First-principles data

Mo(NMe2)4 adsorbed on amorphous SiO2 with 4.1 F per nm², coverage 0.69 per nm², intact / RPBE-D3//r2SCAN+rVV10 (remark: not checked against measurements; one small patch, and a learned potential made the glass; the surface is metastable, as it has a lower form; at best metastable, as a reacted form is lower in r2SCAN+rVV10) / adsorption energy (negative if bound): -0.52 eV
RuO$_{4}$ on the Ru(0001) surface covered by one monolayer of H occupying fcc threefold hollows, not dissociated, surface concentration 0.99E14 cm-2 / rev-vdW-DF2 (remark: not checked against measurements; at best metastable, as a reacted form is lower in r2SCAN+rVV10) / adsorption energy (negative if bound): -0.61 eV
NH$_{3}$ on H-terminated Si(111), all top-layer Si dangling bonds capped by H, not dissociated, surface concentration 0.87E14 cm-2 / r2SCAN+rVV10 (remark: not checked against measurements) / adsorption energy (negative if bound): -0.13 eV
W(NtBu)2(NMe2)2 adsorbed on amorphous Al2O3 with 7.2 OH per nm², not dissociated, surface concentration 0.45E14 cm-2 / rev-vdW-DF2//r2SCAN+rVV10 (remark: not checked against measurements; one small patch, and a learned potential made the glass; the surface is metastable, as it has a lower form; at best metastable, as a reacted form is lower in r2SCAN+rVV10) / adsorption energy (negative if bound): -1.22 eV
SiI$_{4}$/C54-TiSi$_{2}$(001) adsorption system with a bare substrate, not dissociated, surface concentration 0.64E14 cm-2 / optB88-vdW (remark: not checked against measurements; partly dissociated, with a bond stretched by over 18%; the thin slab distorts; the surface is metastable, as it has a lower form; at best metastable, as a reacted form is lower in r2SCAN+rVV10; a bond of the surface opens) / adsorption energy (negative if bound): -3.63 eV
Hf(NMe2)4 adsorbed on aminated monoclinic HfO2(001), with 3.8 bridging NH2 and 3.8 bridging OH per nm², coverage 0.95 per nm², intact / ωB97M-V//r2SCAN+rVV10 (remark: not checked against measurements; the surface is metastable, as it has a lower form; at best metastable, as a reacted form is lower in r2SCAN+rVV10) / adsorption energy (negative if bound): -1.86 eV